Calculated properties

| Compound | Symmetry | System | experiment | Theory | Remark | Result |
|---|---|---|---|---|---|---|
| YSc₂InN₄ | Pmmm, no. 47 | +2.25% biaxial strain in the (010) plane, other dimensions held | - | HSE06 | - | computed E_g 1.77 eV |
| Li₂GaBS₄ | I4̄, no. 82 | - | - | MACE-MPA-0+D3(BJ) (machine-learned potential) | - | G_VRH 27.50 GPa; aggregate Young's modulus Y (VRH) 72.11 GPa; elastic tensor component C11 98.65 GPa; elastic tensor component C12 38.21 GPa; elastic tensor component C13 55.90 GPa; elastic tensor component C33 75.69 GPa |
| AuGaSiSe₄ | I4̄, no. 82 | - | - | r2SCAN+D3(BJ) | doubtful: it includes the strain energy of another functional's geometry | ΔH_f -0.43 eV/atom |
| ordered HgSe₀.₂₅Te₀.₇₅ | P3m1, no. 156 | - | - | MACE-MPA-0 (machine-learned potential) | - | ΔH_f -0.19 eV/atom |
| Mg₂LaAg₂ | I4/mmm, no. 139 | - | - | r2SCAN | - | ρλ along the c-axis 11.40 10⁻¹⁶ Ω m² |
| Ca₂Pt₂Cd | C2/m, no. 12 | - | - | PBEsol | - | near-Fermi-level density of states (DOS, window half-width ≈ 0.4 eV) 0.411 states/eV per atom |
| Ta5Rh | P4/mmm | - | - | PBEsol | - | unit cell dimension a 3.240 Å; lattice constant c 9.679 Å; density 16.47 g/cm3; nearest-neighbor distance averaged over all atoms 2.793 Å |
| SrMgZn | P4/nmm, no. 129 | - | - | LDA | - | cell volume per atom 25.4 A^3/atom |
| InGaAlAs₃ | P3m1, no. 156 | - | - | GFN1-xTB (tight binding) | - | lowest ω_opt(Γ) (< 0 if imaginary) 13.72 cm^-1 |
| Au₅Pd | R32, no. 155 | - | - | r2SCAN | - | ΔH_f -0.05 eV/atom |
| V₃Cu | Cmmm, no. 65 | - | - | PBEsol | - | lowest ω_opt(Γ) (< 0 if imaginary) 94.91 cm^-1; λ_ep 0.610; electron mean free path λ (300 K) 3.511 nm |
| Ga₂Se₃ (gallium(III) selenide) | Imm2, no. 44 | on the lattice of Ga2S3 | unstrained Ga2Se3 (α, sphalerite, F-43m): smallest direct gap 2.1 eV | HSE03 | - | computed lowest direct band-gap energy E_dir 1.708 eV |
| K₂CdGeCl₆ | R3, no. 146 | - | - | r2SCAN | - | electron band mass 0.42 m_e |
| In3Al3As2Sb4 | P3m1 | on the lattice of In3Al3P2Sb4 | - | r2SCAN | - | nearest-neighbor distance averaged over all atoms 2.617 Å; average distance from the As site to its 4 nearest neighbors 2.596 Å |
| ZrNbSb | I4/mmm | -1% biaxial strain in the (100) plane | - | PET-MAD-S 1.6 (machine-learned potential) | - | energy relative to the unstrained structure 1.108 meV atom⁻¹; average in-plane stress (tensile positive) -0.751 GPa |
| CdHf3N4 | Pm-3m | - | - | AM05 | - | cell volume per atom 11.7 A^3/atom |
| ordered InAs₀.₇₅Sb₀.₂₅ | R3m, no. 160 | - | - | r2SCAN | - | lowest ω_opt(Γ) (< 0 if imaginary) 31.58 cm^-1 |
| W3Co | Pm-3n | - | - | HSE06 | - | computed E_g 0.00 eV |
| Fe₆GaGe | P4/mmm, no. 123 | - | - | PBEsol | - | elastic tensor component C13 177.8 GPa; elastic tensor component C33 264.7 GPa; elastic tensor component C44 134.0 GPa; maximum local spin moment 2.329 Bohr magnetons; Poisson's ratio (Voigt–Reuss–Hill average) 0.319; v_L (polycrystal) 6.122 km/s |
| CaSWO6 | P3 | - | - | HSE06 | doubtful | hole effective mass m_h* harmonically averaged over directions 5.962 m_e |
| Pd3Pt | I4/mmm | on the lattice of Rh3Pt | - | r2SCAN | - | basal-plane resistivity due to electron-phonon scattering at 300 K 9.463 uOhm cm; phonon-limited resistivity along the c axis at 300 K 11.39 uOhm cm; λ_ep 0.401; electron mean free path λ (300 K) 6.711 nm |
| ordered AlP₀.₂₅As₀.₅Sb₀.₂₅ | I4̄2m, no. 121 | - | - | PET-OMat-S (machine-learned potential) | - | elastic tensor component C44 48.94 GPa; Poisson's ratio (Voigt–Reuss–Hill average) 0.259; Vickers hardness predicted by an empirical model 5.631 GPa; v_L (polycrystal) 5.721 km/s; shear sound speed (polycrystalline) 3.261 km/s; Debye characteristic temperature from elastic data 372.6 K |
| NaPd₂ | Fd3̄m, no. 227 | - | - | PBEsol | - | lowest ω_opt(Γ) (< 0 if imaginary) 88.12 cm^-1; λ_ep 0.182; electron mean free path λ (300 K) 14.41 nm |
| MgNa₂SiSe₄ | I4̄2m, no. 121 | - | - | LDA | doubtful: it includes the strain energy of another functional's geometry | ΔH_f -0.85 eV/atom |